Relaxed structures from a DFT study of the etch step CH2F2(g) → CH2F (on 1 O) + F (on 1 W) (CH2F2 breaking its C-F bond) on bare monoclinic WO3(001)

They can include metastable forms and reference structures, such as a clean host or a free molecule. Learned potentials proposed many of the starting structures, and made any amorphous part.

A slab (CF2H2O96W32), relaxed in r2SCAN+rVV10 with the first 64 atoms held:
133
Lattice="10.4162 0 0 -0.0416 10.4161 0 0 0 30" pbc="T T F"
O 4.424 1.112 6
O 9.318 1.441 6.007
O 9.612 6.32 6
O 4.089 6.649 6.007
W 4.149 1.048 7.661
W 9.277 1.123 7.662
O 8.126 4.812 7.746
O 2.88 4.854 7.699
W 4.048 6.331 7.662
W 9.336 6.256 7.661
O 2.897 10.02 7.746
O 8.067 10.062 7.699
O 2.665 2.281 7.782
O 5.561 5.127 7.781
O 7.852 7.489 7.782
O 0.332 10.335 7.781
O 7.856 2.3 8.171
O 0.109 2.528 8.24
O 5.28 2.561 8.194
O 0.368 5.108 8.168
O 2.628 7.508 8.171
O 5.297 7.737 8.24
O 0.051 7.769 8.194
O 5.555 10.316 8.168
W 1.564 3.659 8.407
W 6.673 3.763 8.408
W 6.751 8.867 8.407
W 1.444 8.971 8.408
O 9.296 0.739 9.964
O 3.805 1.02 9.976
O 4.067 5.947 9.964
O 8.992 6.228 9.976
O 1.916 3.687 10.095
O 6.723 4.072 10.104
O 7.103 8.895 10.095
O 1.494 9.28 10.104
W 4.215 0.994 11.665
W 9.344 1.102 11.664
O 0.459 2.131 11.727
O 5.624 2.179 11.666
O 8.207 2.538 11.728
O 0.05 4.708 11.725
W 9.402 6.202 11.665
W 4.115 6.31 11.664
O 5.646 7.339 11.727
O 0.395 7.387 11.666
O 2.979 7.746 11.728
O 5.237 9.916 11.725
O 3.039 2.491 12.233
O 5.211 4.751 12.222
O 2.626 5.152 12.223
O 8.226 7.699 12.233
O -0.018 9.959 12.222
O 7.813 10.36 12.223
W 1.601 3.622 12.293
W 6.707 3.693 12.293
O 7.883 5.107 12.284
W 6.788 8.83 12.293
W 1.478 8.902 12.293
O 2.654 10.315 12.284
O 4.554 1.029 13.857
O 9.432 1.367 13.868
O 9.741 6.237 13.857
O 4.203 6.575 13.868
O 6.74 3.254 13.977
O 1.201 3.589 13.988
O 1.511 8.46 13.976
O 6.389 8.796 13.987
W 9.464 0.918 15.549
W 4.153 0.99 15.549
W 4.234 6.127 15.549
O 2.721 2.129 15.607
O 3.065 4.717 15.55
O 8.322 4.675 15.623
O 5.743 5.085 15.624
W 9.343 6.199 15.555
O 7.914 7.343 15.62
O 3.095 9.88 15.611
O 8.249 9.928 15.551
O 0.512 10.291 15.62
O 7.969 2.086 16.114
O 5.294 2.493 16.119
O 0.489 5.124 16.119
O 2.743 7.292 16.116
O 0.073 7.699 16.127
O 5.673 10.337 16.111
O 0.132 2.44 16.184
W 6.822 3.512 16.18
W 1.539 3.618 16.175
O 5.321 7.65 16.182
W 1.598 8.722 16.179
W 6.724 8.831 16.178
O 9.442 0.532 17.73
O 3.842 0.931 17.749
O 4.222 5.745 17.732
O 9.041 6.142 17.758
O 1.971 3.588 17.861
O 6.869 3.87 17.883
O 7.128 8.826 17.869
O 1.665 9.104 17.875
W 9.507 0.842 19.426
W 4.184 0.961 19.44
W 4.28 6.056 19.428
W 9.402 6.177 19.449
O 0.443 7.304 19.54
O 0.481 2.038 19.632
O 5.645 2.082 19.622
O 0.161 4.685 19.586
O 5.664 7.26 19.637
O 8.322 2.315 19.673
O 3.098 7.527 19.677
O 5.333 9.922 19.691
O 8.272 7.562 20.012
O 3.087 2.339 20.069
O 5.373 4.69 20.065
O 2.808 5.02 20.094
O 8.051 4.969 20.119
O 0.142 9.888 20.054
O 7.995 10.235 20.109
W 6.906 3.489 20.167
W 1.599 3.58 20.15
W 1.676 8.695 20.169
W 6.797 8.783 20.171
O 2.826 10.186 20.156
O 6.887 3.204 21.835
O 1.269 3.535 21.809
F 9.882 6.184 21.81
O 1.613 8.368 21.821
O 6.537 8.679 21.837
H 9.303 4.423 22.613
H 8.116 5.824 22.724
C 9.148 5.484 22.801
F 9.68 5.841 23.971

A slab (CF2H2O96W32), relaxed in r2SCAN+rVV10 with the first 64 atoms held:
133
Lattice="10.4162 0 0 -0.0416 10.4161 0 0 0 30" pbc="T T F"
O 4.424 1.112 6
O 9.318 1.441 6.007
O 9.612 6.32 6
O 4.089 6.649 6.007
W 4.149 1.048 7.661
W 9.277 1.123 7.662
O 8.126 4.812 7.746
O 2.88 4.854 7.699
W 4.048 6.331 7.662
W 9.336 6.256 7.661
O 2.897 10.02 7.746
O 8.067 10.062 7.699
O 2.665 2.281 7.782
O 5.561 5.127 7.781
O 7.852 7.489 7.782
O 0.332 10.335 7.781
O 7.856 2.3 8.171
O 0.109 2.528 8.24
O 5.28 2.561 8.194
O 0.368 5.108 8.168
O 2.628 7.508 8.171
O 5.297 7.737 8.24
O 0.051 7.769 8.194
O 5.555 10.316 8.168
W 1.564 3.659 8.407
W 6.673 3.763 8.408
W 6.751 8.867 8.407
W 1.444 8.971 8.408
O 9.296 0.739 9.964
O 3.805 1.02 9.976
O 4.067 5.947 9.964
O 8.992 6.228 9.976
O 1.916 3.687 10.095
O 6.723 4.072 10.104
O 7.103 8.895 10.095
O 1.494 9.28 10.104
W 4.215 0.994 11.665
W 9.344 1.102 11.664
O 0.459 2.131 11.727
O 5.624 2.179 11.666
O 8.207 2.538 11.728
O 0.05 4.708 11.725
W 9.402 6.202 11.665
W 4.115 6.31 11.664
O 5.646 7.339 11.727
O 0.395 7.387 11.666
O 2.979 7.746 11.728
O 5.237 9.916 11.725
O 3.039 2.491 12.233
O 5.211 4.751 12.222
O 2.626 5.152 12.223
O 8.226 7.699 12.233
O -0.018 9.959 12.222
O 7.813 10.36 12.223
W 1.601 3.622 12.293
W 6.707 3.693 12.293
O 7.883 5.107 12.284
W 6.788 8.83 12.293
W 1.478 8.902 12.293
O 2.654 10.315 12.284
O 4.554 1.029 13.857
O 9.432 1.367 13.868
O 9.741 6.237 13.857
O 4.203 6.575 13.868
O 6.741 3.255 13.977
O 1.205 3.587 13.988
O 1.51 8.462 13.977
O 6.393 8.793 13.988
W 4.156 0.987 15.55
W 4.235 6.128 15.55
W 9.463 0.92 15.55
O 2.722 2.129 15.616
O 3.069 4.716 15.555
O 8.326 4.674 15.625
O 5.745 5.087 15.623
W 9.348 6.194 15.556
O 7.917 7.338 15.633
O 3.094 9.879 15.609
O 8.253 9.926 15.552
O 0.514 10.295 15.625
O 7.968 2.085 16.112
O 5.294 2.494 16.116
O 0.498 5.127 16.107
O 2.742 7.294 16.114
O 0.072 7.702 16.126
O 5.676 10.336 16.104
O 0.132 2.445 16.184
W 6.82 3.513 16.178
W 1.542 3.616 16.179
O 5.321 7.651 16.182
W 1.596 8.723 16.181
W 6.727 8.828 16.178
O 9.445 0.543 17.734
O 3.851 0.921 17.742
O 4.219 5.75 17.734
O 9.079 6.124 17.77
O 1.957 3.601 17.87
O 6.866 3.87 17.879
O 7.127 8.83 17.869
O 1.663 9.099 17.879
W 9.503 0.852 19.431
W 4.2 0.953 19.431
W 4.279 6.06 19.43
W 9.404 6.17 19.467
O 0.488 2.044 19.645
O 5.656 2.075 19.61
O 0.449 7.302 19.572
O 5.668 7.256 19.645
O 8.328 2.324 19.673
O 0.166 4.695 19.67
O 3.102 7.537 19.675
O 5.334 9.914 19.685
O 8.278 7.571 20.001
O 3.107 2.346 20.053
O 5.364 4.684 20.06
O 2.806 5.03 20.107
O 8.037 4.977 20.099
O 0.145 9.897 20.057
O 7.996 10.24 20.107
W 6.902 3.496 20.17
W 1.618 3.564 20.165
W 1.676 8.705 20.166
W 6.806 8.779 20.174
O 2.827 10.197 20.152
O 6.874 3.197 21.832
O 1.337 3.497 21.834
O 1.626 8.375 21.823
O 6.541 8.69 21.838
F 9.644 6.244 21.92
H 1.122 6.077 22.606
C 0.109 5.984 22.992
H 10.265 4.999 23.373
F 10.285 6.926 23.91

A slab (CF2H2O96W32), relaxed in r2SCAN+rVV10 with the first 64 atoms held:
133
Lattice="10.4162 0 0 -0.0416 10.4161 0 0 0 30" pbc="T T F"
O 4.424 1.112 6
O 9.318 1.441 6.007
O 9.612 6.32 6
O 4.089 6.649 6.007
W 4.149 1.048 7.661
W 9.277 1.123 7.662
O 8.126 4.812 7.746
O 2.88 4.854 7.699
W 4.048 6.331 7.662
W 9.336 6.256 7.661
O 2.897 10.02 7.746
O 8.067 10.062 7.699
O 2.665 2.281 7.782
O 5.561 5.127 7.781
O 7.852 7.489 7.782
O 0.332 10.335 7.781
O 7.856 2.3 8.171
O 0.109 2.528 8.24
O 5.28 2.561 8.194
O 0.368 5.108 8.168
O 2.628 7.508 8.171
O 5.297 7.737 8.24
O 0.051 7.769 8.194
O 5.555 10.316 8.168
W 1.564 3.659 8.407
W 6.673 3.763 8.408
W 6.751 8.867 8.407
W 1.444 8.971 8.408
O 9.296 0.739 9.964
O 3.805 1.02 9.976
O 4.067 5.947 9.964
O 8.992 6.228 9.976
O 1.916 3.687 10.095
O 6.723 4.072 10.104
O 7.103 8.895 10.095
O 1.494 9.28 10.104
W 4.215 0.994 11.665
W 9.344 1.102 11.664
O 0.459 2.131 11.727
O 5.624 2.179 11.666
O 8.207 2.538 11.728
O 0.05 4.708 11.725
W 9.402 6.202 11.665
W 4.115 6.31 11.664
O 5.646 7.339 11.727
O 0.395 7.387 11.666
O 2.979 7.746 11.728
O 5.237 9.916 11.725
O 3.039 2.491 12.233
O 5.211 4.751 12.222
O 2.626 5.152 12.223
O 8.226 7.699 12.233
O -0.018 9.959 12.222
O 7.813 10.36 12.223
W 1.601 3.622 12.293
W 6.707 3.693 12.293
O 7.883 5.107 12.284
W 6.788 8.83 12.293
W 1.478 8.902 12.293
O 2.654 10.315 12.284
O 4.554 1.029 13.857
O 9.432 1.367 13.868
O 9.741 6.237 13.857
O 4.203 6.575 13.868
O 6.74 3.254 13.976
O 1.2 3.591 13.987
O 1.51 8.461 13.977
O 6.388 8.797 13.987
W 9.462 0.918 15.549
W 4.15 0.99 15.549
O 3.061 4.719 15.549
W 4.234 6.126 15.549
O 8.247 9.928 15.549
O 2.72 2.131 15.602
O 8.32 4.675 15.622
O 5.741 5.083 15.621
W 9.34 6.199 15.554
O 7.913 7.344 15.613
O 3.092 9.88 15.609
O 0.51 10.29 15.621
O 7.969 2.086 16.114
O 5.293 2.491 16.119
O 0.484 5.123 16.124
O 2.743 7.293 16.116
O 0.072 7.698 16.13
O 5.67 10.334 16.116
O 0.132 2.439 16.184
W 6.82 3.512 16.18
W 1.537 3.619 16.175
O 5.321 7.648 16.183
W 1.596 8.722 16.179
W 6.723 8.831 16.178
O 9.439 0.531 17.727
O 3.832 0.933 17.744
O 4.221 5.741 17.731
O 9.021 6.147 17.761
O 1.972 3.587 17.859
O 6.867 3.872 17.881
O 7.137 8.818 17.867
O 1.666 9.105 17.876
W 9.5 0.845 19.423
W 4.187 0.959 19.432
W 4.279 6.053 19.426
W 9.395 6.175 19.447
O 0.434 7.315 19.518
O 0.47 2.046 19.631
O 5.635 2.087 19.615
O 0.166 4.697 19.582
O 5.663 7.26 19.634
O 8.31 2.309 19.666
O 3.093 7.523 19.674
O 5.336 9.922 19.66
O 8.274 7.556 20.046
O 3.077 2.33 20.066
O 5.373 4.692 20.065
O 2.811 5.017 20.094
O 8.054 4.965 20.119
O 0.146 9.896 20.05
O 7.998 10.228 20.109
W 6.906 3.493 20.173
W 1.599 3.577 20.151
W 1.671 8.694 20.155
W 6.795 8.779 20.17
O 2.831 10.175 20.16
O 6.874 3.188 21.835
O 1.284 3.53 21.811
F 10.045 6.038 21.832
O 1.584 8.35 21.811
O 6.495 8.714 21.829
F 8.543 7.117 23.048
C 9.709 6.46 23.126
H 0.089 7.132 23.443
H 9.594 5.553 23.72
